the study of doping limits (r2SCAN, against HSE06's band edges) run on Sr3SiO in Pnma finished: depth of the n-type pinning level below the bottom of the conduction band = -0.46 eV, EF − EV at the p-type doping limit = -0.43 eV
the study of doping limits (r2SCAN+rVV10, against HSE06's band edges) run on spinel Y2MgTe4 finished: depth of the n-type pinning level below the bottom of the conduction band = -0.75 eV, EF − EV at the p-type doping limit = 0.01 eV, lower of the n-type and p-type doping limits = -0.75 eV
the study of doping limits (r2SCAN+rVV10, against HSE06's band edges) run on Ga2SiSe in I-42d, #122 finished: depth of the n-type pinning level below the bottom of the conduction band = 0.506 eV, EF − EV at the p-type doping limit = 0.32 eV
the study of doping limits (r2SCAN, against HSE06's band edges) run on B-type Sm2O3 finished: depth of the n-type pinning level below the bottom of the conduction band = -0.05 eV, EF − EV at the p-type doping limit = 0.98 eV
the study of doping limits (r2SCAN, against HSE06's band edges) run on Ca(N3)2 in Fddd, #70 finished: depth of the n-type pinning level below the bottom of the conduction band = -0.06 eV, EF − EV at the p-type doping limit = 2.87 eV, larger of the n-type and p-type doping limits = 2.87 eV
the study of doping limits (r2SCAN, against HSE06's band edges) run on KNaBi2Ti4O12 in Amm2, #38 finished: depth of the n-type pinning level below the bottom of the conduction band = 1.21 eV, EF − EV at the p-type doping limit = 2.18 eV
the study of doping limits (r2SCAN+rVV10, against HSE06's band edges) run on Cd4BeTe5 in I-4, #82 finished: depth of the n-type pinning level below the bottom of the conduction band = 0.20 eV, EF − EV at the p-type doping limit = -0.38 eV
the study of doping limits (r2SCAN, against HSE06's band edges) run on KSi3As3 in Pbam, #55 finished: depth of the n-type pinning level below the bottom of the conduction band = 0.06 eV
the study of doping limits (r2SCAN, against HSE06's band edges) run on ZnAlPSe in R3m, #160 finished: depth of the n-type pinning level below the bottom of the conduction band = 0.575 eV, EF − EV at the p-type doping limit = 0.65 eV
the study of doping limits (r2SCAN+rVV10, against HSE06's band edges) run on AgCuZrTe3 in C2/m, #12 finished: depth of the n-type pinning level below the bottom of the conduction band = 0.20 eV, EF − EV at the p-type doping limit = -0.17 eV, larger of the n-type and p-type doping limits = 0.20 eV
the study of doping limits (r2SCAN, against HSE06's band edges) run on Ag3AsS4 in Pmn2_1, #31 finished: depth of the n-type pinning level below the bottom of the conduction band = 0.375 eV
the study of doping limits (r2SCAN, against HSE06's band edges) run on K3SbSeS3 in Cmc2_1, #36 finished: depth of the n-type pinning level below the bottom of the conduction band = 0.702 eV
the study of doping limits (r2SCAN, against HSE06's band edges) run on Zn3BeS4 in R3m, #160 finished: depth of the n-type pinning level below the bottom of the conduction band = 0.943 eV, EF − EV at the p-type doping limit = -0.28 eV
the study of doping limits (r2SCAN, against HSE06's band edges) run on wurtzite-stannite Cu2CdGeS4 in Pmn2_1, #31 finished: depth of the n-type pinning level below the bottom of the conduction band = 0.61 eV, EF − EV at the p-type doping limit = 0.17 eV, lower of the n-type and p-type doping limits = 0.17 eV
the study of doping limits (r2SCAN, against HSE06's band edges) run on Cu2ZnSnSe2S2 in Fmm2, #42 finished: depth of the n-type pinning level below the bottom of the conduction band = 0.35 eV, EF − EV at the p-type doping limit = 0.01 eV, lower of the n-type and p-type doping limits = 0.01 eV
the study of doping limits (r2SCAN+rVV10, against HSE06's band edges) run on HgSb4Te7 in P-3m1, #164 finished: depth of the n-type pinning level below the bottom of the conduction band = 0.11 eV
the study of doping limits (r2SCAN+rVV10, against HSE06's band edges) run on CdGa4As4Se in R3m, #160 finished: depth of the n-type pinning level below the bottom of the conduction band = -0.20 eV, EF − EV at the p-type doping limit = -0.10 eV
the study of doping limits (r2SCAN, against HSE06's band edges) run on Ruddlesden-Popper Ba2ZrO4 in I4/mmm, #139 finished: depth of the n-type pinning level below the bottom of the conduction band = -0.45 eV, EF − EV at the p-type doping limit = 0.86 eV
the study of doping limits (r2SCAN+rVV10, against HSE06's band edges) run on HgCd2Se3 in Cc, #9 finished: depth of the n-type pinning level below the bottom of the conduction band = -0.61 eV, EF − EV at the p-type doping limit = -0.06 eV
the study of doping limits (r2SCAN, against HSE06's band edges) run on Ba2ZnS3 in Pnma, #62 finished: depth of the n-type pinning level below the bottom of the conduction band = 0.21 eV, EF − EV at the p-type doping limit = 0.20 eV
the study of doping limits (r2SCAN, against HSE06's band edges) run on tetragonal SrWO4 finished: depth of the n-type pinning level below the bottom of the conduction band = 0.52 eV, EF − EV at the p-type doping limit = 1.25 eV
the study of doping limits (r2SCAN+rVV10, against HSE06's band edges) run on SnSb2Te4 in R-3m, #166 finished: depth of the n-type pinning level below the bottom of the conduction band = 0.422 eV, EF − EV at the p-type doping limit = -0.24 eV
the study of doping limits (r2SCAN, against HSE06's band edges) run on MgZn2Se3 in Cc, #9 finished: depth of the n-type pinning level below the bottom of the conduction band = -0.11 eV, EF − EV at the p-type doping limit = -0.15 eV, larger of the n-type and p-type doping limits = -0.11 eV
the study of doping limits (r2SCAN, against HSE06's band edges) run on Cu2ZrSe2S in C2/m, #12 finished: depth of the n-type pinning level below the bottom of the conduction band = 0.47 eV, EF − EV at the p-type doping limit = 0.00 eV